a slab model of the orthorhombic Pca21 HfO2 (100) surface (free-standing, 6 cation layers) (polar c axis, 1×2 surface cell (51 Å²), unpassivated, 2 Al_Hf + 1 V_O per cell, Al in the subsurface (second) cation layer) was studied in PBEsol on r²SCAN+rVV10 geometries (remark: not checked against measurements; the doped film is only metastable), where its energy of solution with corundum consumed and monoclinic HfO2 released equals 0.716 eV per Al and its doping-induced shift of the dopant-side vacuum level relative to the far-side vacuum level equals -0.08 eV. Within DD-PBE0 on HSE06 geometries, Ni_Ga in GaN (charge -1, spin 1, about C1 symmetry, nucleus: Ni with 4 N at 2.01 to 2.03 Å, part of the defect and with the most spin) (remark: transition-metal guests' couplings missed their lab check; much of the isotropic part may be the PAW potential's error; the orbital term is left out, and may be large) is found to have an isotropic ⁶¹Ni hyperfine interaction of 48.0 MHz. Within LC-ωPBE-D3(BJ)/SMD//B3LYP-D4, the aqueous oxidation of the Si-Si bond of SiH2(OH)-SiH2PH2 (a cluster model of phosphorus-doped silicon) by HO2⁻ (3 additional explicit water molecules, 1 M etchant, stepwise oxidation) (remark: this method missed its lab check; the change with temperature is unreliable) is found to have a log10 of the pseudo-first-order Eyring rate constant per bond in s⁻¹ at 80 °C and 1 mol/L etchant of 5.5. Within ωB97M-V//ωB97X-D3(BJ), the gas-phase ion-pair formation e⁻ + WOF4(NHMe2) → WF4(NHMe2)⁺ + O⁻ + e⁻ (remark: not checked against measurements) is found to have a thermodynamic threshold energy at 0 K of 12.76 eV. An O atom (bonded to 2 In and 1 Ga; 4.00 Å from the defect) at an O vacancy (charge +2; the missing O was bonded to 2 In, 1 Ga and 1 Zn; nearest metals Zn at 2.0 Å, In at 2.3 Å, In at 2.4 Å, Ga at 2.5 Å and Ga at 2.7 Å) in a-In–Ga–Zn–O with cation ratio In:Ga:Zn = 4:2:3 was studied in LAK on r²SCAN geometries (remark: such values missed their lab check; a learned potential made the glass), where its ¹⁷O quadrupolar coupling constant C_Q equals 6.03 MHz. Within DFT (PBEsol), rutile TiO2 with 2 Al for Ti and 2 Cl for O in 8 formula units (lowest arrangement found, stress-free, space group Cm, the ideal rutile cell's axes a ≤ b) (remark: the same calculation in r2SCAN+rVV10 missed its lab check; the cell is polar, so this may be a frozen ferroelectric's response; undoped rutile TiO2 comes out much too soft) is found to have a soft-mode frequency ωs in the a direction of 270 1/cm, a frequency of the b-polarised soft phonon of 270 1/cm, a soft-mode wavenumber along c of 161 1/cm, a fraction of the a-axis ionic permittivity due to the soft mode of 0.14, a soft-mode share of the b-axis lattice permittivity of 0.14 and a fraction of the c-axis ionic permittivity due to the soft mode of 0.22. Within ωB97M-V//ωB97X-D3(BJ), the Rh(O)H + H⁺ + 2e⁻ channel in the electron ionization of gas-phase Rh(O)H2 (remark: not checked against measurements) is found to have a thermodynamic threshold energy at 0 K of 15.91 eV. Within r²SCAN+rVV10, Ge-substituted Pca2₁ Hf0.5Zr0.5O2, 6.25% of cation sites (mechanically free, single SQS configuration Hf15Zr15Ge2O64, uniform polarization flip, spacer layers turn polar and polar layers turn into spacers) (remark: not checked against measurements) is found to have an end-point energy difference of the switching path (final minus initial) at fixed dopant arrangement of 0.1 meV per formula unit and a switched charge density along c divided by two (Ps) of 44.2 μC/cm².